First-principles data

1. Ca4SiO6 [R-3c], temperature: 300, mass of: Si, mass: 106.4: Boltzmann equation in r²SCAN, with Si's mass set to 106.4 mean lattice thermal conductivity at 300 K by the Boltzmann equation in r2SCAN, with one element's mass changed 5.42 W/(m K), lattice thermal conductivity in its best direction at 300 K by the Boltzmann equation in r2SCAN, with one element's mass changed 6.15 W/(m K), lattice thermal conductivity in its worst direction at 300 K by the Boltzmann equation in r2SCAN, with one element's mass changed 5.06 W/(m K), ratio of the best direction's lattice thermal conductivity to the worst's at 300 K by the Boltzmann equation in r2SCAN, with one element's mass changed 1.21, mean lattice thermal conductivity with one isotope of each element at 300 K by the Boltzmann equation in r2SCAN, with one element's mass changed 5.46 W/(m K), mean width of the phonons, as a share of their frequency, at 300 K by the Boltzmann equation in r2SCAN, with one element's mass changed 2.15 %
2. CrFeO6Te [P4_2nm]: r²SCAN+U mean linear thermal expansion at 300 K in the full quasi-harmonic approximation by r2SCAN+U 4.8 10⁻⁶/K, share of the positive part of the expansion at 300 K that modes with a negative Grüneisen parameter cancel, by r2SCAN+U 0.00 %
3. HfN2Zr3(20-21) [P-3m1]: DFT (r2SCAN) work function 3.47 eV
4. Co4Hf3Zn [R-3m]: DFT (r2SCAN) largest atomic moment 1.14 μB, magnetisation 0.21 T, size of the spin polarisation at Fermi level 63 %, lead of parallel spins over the best other order 18 meV per magnetic atom